Calculated properties

Compound & Space group & Case & Method & Remark & Result \\
\hline
amorphous InGaZnO_x (In/Ga/Zn molar ratio 3/1/1) & - & O atom (bonded to 2 In and 1 Ga; 3.10 Å from the defect) at interstitial H (charge -1; as a hydroxyl; nearest metals Ga at 2.5 Å, In at 2.7 Å, Ga at 2.7 Å, In at 2.9 Å and Ga at 3.1 Å) & HSE06 on r2SCAN geometries & such values missed their lab check; a learned potential made the glass; it may ionize in a larger cell; metals trap two of the electrons, and in HSE06 such forms are almost never as stable as charge +1; includes a lasting rearrangement of the glass & ¹⁷O quadrupole coupling constant (C_Q) 4.18 MHz \\
amorphous In-Ga mixed oxide with a molar In-to-Ga ratio of 1:5 & - & Ga atom (bonded to 4 O; 3.73 Å from the defect) at an O vacancy (charge +2; the missing O was bonded to 3 Ga; nearest metals Ga at 2.2 Å, Ga at 2.6 Å, Ga at 2.9 Å, Ga at 3.1 Å and Ga at 3.1 Å) & r2SCAN meta-GGA & not checked against measurements; a learned potential made the glass; without the cell's charged background, about 0.2 eV higher per unit of positive charge; with the core hole its sign may differ & initial-state Ga 1s core-level shift (CLS) from the mean Ga binding energy in the defect-free film 0.11 eV; Ga 1s binding energy shift in the initial-state approximation, relative to the same atom without the defect 0.23 eV \\
o-HfO2 & Pca21, #29 & (N_O + Ti_Hf) complex, charge 0, spin 1/2, on the O site with 3 Hf at a mean 2.10 Å, about C1 symmetry, nucleus: Hf with 6 O at 2.03 to 2.24 Å and 1 N at 2.26 Å, 2.26 Å from the atom with the most spin & r2SCAN on HSE06 geometries & this charge is never the stable one; the electron may be partly the host's own & atomic spin population (Voronoi partitioning) -0.006 electrons \\
MgO & - & (Ga_Mg + v_O) complex, charge 0, spin 1/2, about C4v symmetry, nucleus: O with 5 Mg at 2.03 to 2.11 Å and 1 Ga at 2.23 Å, 2.23 Å from the atom with the most spin, mean of 4 alike & HSE06 hybrid DFT & - & ¹⁷O Fermi contact term -53.3 MHz; A_dip(¹⁷O) (A∥ = A_iso + 2A_dip) -6.47 MHz; ¹⁷O nuclear quadrupole coupling e²Qq/h -0.41 MHz; quadrupole asymmetry parameter 0.43; atomic spin population (Voronoi partitioning) 0.040 electrons; s contribution to the site's PAW-sphere spin magnetisation 0.006 electrons \\
wet-etch step in which aqueous HF2⁻ breaks the Sc-N bond of the ScN cluster model ScF2(H2O)-NHSc(OH)2(H2O) & - & 3 extra explicit H2O, [etchant] = 1 M, incoming ligand coordinates to the metal first & ωB97M-V/C-PCM//B3LYP-D4 & this method missed its lab check; the change with temperature is unreliable; the metal has fewer neighbors than in many solids, so may react far more easily than its film; the metal may hold too few waters; ωB97M-V's barriers on metals are below measured ones; forms with a further bridge, which can be much lower, were left out & log₁₀(k_TST/s⁻¹) per bond (80 °C, [etchant] = 1 M) 5.3 \\
Si vacancy with added H near the interface of nitrided SiO2 on 4H-SiC(11-20) & - & Δz = 2.2 Å into 4H-SiC from interface 1 & HSE06 hybrid DFT & one site in one model; the passivant doesn't stay bonded at the defect; the defect moves or rebonds away from this site; its depth differs with its charge; this method missed its lab check & isotropic C-13 hyperfine coupling of the atom with the most spin at charge state +1 223.3 MHz \\
oxygen interstitial close to the amorphous HfO2/amorphous InGa3Zn2O8 interface & - & 4.1 Å from interface 2 in a-HfO2, coordinated by 2 Hf and 1 O in the 0 charge state and by 5 Hf in the -2 charge state & r2SCAN meta-GGA & one site in one model; not converged with the cell's size; its depth differs with its charge; the same calculation in HSE06 missed its lab check & effective electron correlation energy, U_eff, of the defect in charge state -1 -0.35 eV \\
gaseous Ti(CF3)Cl3 & - & name: trichloro(trifluoromethyl)titanium & G0W0@ωB97X-D3(BJ)//ωB97X-D3(BJ) & not checked against measurements & BE of occupied level 13 (levels counted from the highest, degeneracies grouped) 23.3 eV; BE of occupied level 14 (levels counted from the highest, degeneracies grouped) 25.2 eV; BE of occupied level 15 (levels counted from the highest, degeneracies grouped) 38.1 eV; BE of occupied level 16 (levels counted from the highest, degeneracies grouped) 40.5 eV \\
bare C54-phase TiSi2(001) & - & surface Ti atom (bonded to H and 8 Si, and to C and Zn of the adsorbate; 0.1 Å above the adsorbate-free surface's top heavy atom; one of 2 alike) beside intact adsorbed ZnMe2, adsorbed at a surface density of 0.64 × 10¹⁴ per cm² & r2SCAN+rVV10 & the thin slab distorts; the surface is metastable, as it has a lower form & Ti–H bond length 2.14 Å; shortest Ti-Si bond distance 2.57 Å; max. Ti-Si bond distance 3.04 Å; Ti–C(ads) bond length 2.55 Å; Ti–Zn(ads) bond length 2.77 Å \\
bare (111)-oriented rhodium surface & - & Cl atom (bonded to W, and to 2 Rh of the surface; Cl-W 2.59 Å, Cl-surface Rh 2.49 to 2.52 Å) of intact adsorbed WOCl4, adsorbed at a surface density of 1.01 × 10¹⁴ per cm² & PBEsol ΔSCF on r2SCAN+rVV10 geometries & its lab check passed, but had no case like this; partly dissociated, with a bond stretched by over 18%; at best metastable, as a reacted form is lower & BE(Cl 2p3/2) relative to the Fermi edge with single-line experimental calibration 198.85 eV \\
CH3C(CH3)O(ads) → CH3C(CH2)O(ads) + H(ads) on the W(110) surface & - & - & harmonic transition-state theory on rev-vdW-DF2 & this method missed its lab check on barriers & log10(k_1/s⁻¹), forward step, T = 200 °C 9.1; log10(k_1/s⁻¹), forward step, T = 300 °C 9.8; log10(k_1/s⁻¹), forward step, T = 400 °C 10.3; log10 of the reverse rate coefficient in s⁻¹ per surface site at 300 °C, for unit coverages of the reacting species 2.9; log10 of the reactive sticking coefficient at 300 °C 0.0 \\
amorphous InGaZnO_x (In/Ga/Zn molar ratio 1/1/4) & - & O atom (bonded to 2 In and 2 Zn; 3.35 Å from the defect) at an O vacancy (charge 0; the missing O was bonded to 1 In, 1 Ga and 2 Zn; nearest metals Ga at 1.6 Å, Zn at 1.7 Å, In at 2.1 Å, Zn at 2.6 Å and Ga at 3.3 Å) & LAK on r2SCAN geometries & such values missed their lab check; a learned potential made the glass; the sign means little, as η is near 1 & ¹⁷O quadrupole coupling constant (C_Q) -2.12 MHz \\